Computed values

| Crystal | Symmetry | Case | Theory | Remark | Result | experiment |
|---|---|---|---|---|---|---|
| beta-KP2BiSe6 | - | neutral antisite bismuth on the selenium sublattice (site 5 of 6), cell size N_atoms = 40 | LDA | - | net magnetic moment of the simulation cell (spin only) 1 μB; maximum site-projected spin moment 0.627 μB | - |
| ZrIr2In(1 0 0) surface | No. 139 | slab thickness = 6.4 Å | vdW-DF-C09 | - | D(E) averaged from about 0.2 eV below to about 0.2 eV above EF 0.853 states/eV per atom | - |
| L12 TaIr3 | No. 221 | iron atom occupying an iridium lattice site, on 1 of 24 sublattice sites | rev-vdW-DF2 | - | D(E) averaged from about 0.4 eV below to about 0.4 eV above EF 0.481 states/eV per atom | - |
| pyrite-type sodium superoxide | - | - | r2SCAN | - | cell parameter a 5.382 angstrom; density 2.343 g/cm^3; mean nearest-neighbour distance 1.686 angstrom; separation of the closest pair of atoms 1.346 angstrom | a = 5.49 Å (β, pyrite type), density 2.21 g/cm³ (pyrite type (I), 298 K) |
| CsMg2Cd2As3 | No. 99 | neutral arsenic monovacancy (next to 4 Mg), 32-atom supercell, elemental reference states | r2SCAN | - | defect formation enthalpy ΔHf 3.64 eV | - |
| CdZn3S2Te2 | No. 8 | gallium atom occupying a zinc lattice site (site 6 of 6), on 1 of 12 sublattice sites | MACE-MPA-0+D3(BJ) (machine-learned potential) | - | substitution energy E_sub 0.63 eV | - |
| MgMnF4 | C2/c | (001) surface, 5.5 Å film | HISS | - | VBM depth below vacuum 8.13 eV | - |
| WCr3Al2C2(11-20) surface | No. 156 | slab thickness = 4.3 Å | r2SCAN | - | net magnetization 0.71 μB/atom | - |
| thorium nitride chloride | No. 129 | - | r2SCAN+D3(BJ)-ATM | - | formation energy from the elements -2.50 eV/atom | - |
| CaSnS2 | P4/mmm | - | vdW-DF2 | - | elastic stiffness coefficient c44 21.77 GPa; ν_VRH 0.249; longitudinal sound velocity vl (polycrystalline) 5.059 km/s; polycrystalline transverse sound velocity 2.924 km/s; Debye temperature from elastic wave velocities 326.3 K | - |
| InGa3S4 | R3m | neutral Ga interstitial, 32-atom cell, from the pure elements | vdW-DF3-opt2 | doubtful: it includes the strain energy of another functional's geometry | defect formation enthalpy ΔHf 1.59 eV | - |
| Lu2NbVO8 | No. 119 | - | r2SCAN | - | electron band mass 1.51 m_0 | - |